Computed values

With PBE+D3, we obtain for the (010) surface of InS (Pnnm) (16.0 Å film) (remark: doubtful: it includes the strain energy of another functional's geometry) a surface energy per unit area of 0.94 J/m².